Calculated properties

Formula & Case & Method & Remark & Activation energy for reaction out of the adsorbed state from the Arrhenius equation at 250 °C [eV] & log10 of the rate constant from the adsorbed state in s⁻¹ at 250 °C & log10 of the back-reaction rate constant in s⁻¹ at 250 °C & Decadic logarithm of the reaction probability per incident molecule at 250 °C \\
\hline
non-crystalline SiO2 with 4.1 surface OH groups per square nanometer & reaction O-H* + HfCl4 → O-HfCl3* + HCl at a full inhibitor layer of trimethoxy(propyl)silane (bound by Si(nPr)(OMe)3 + H* → SiC5H13O2* + CH4O; 2.8 per nm²), less one molecule per cell,, surface cell area 1.45 nm², p = 10 Pa & transition-state theory on ωB97M-V//r2SCAN+rVV10 & not checked against measurements; an unconfirmed saddle; one patch of a glass that a learned potential made; the slab has a lower form; with estimated vibrations & 0.53 & 8.1 & 9.5 & 0.0 \\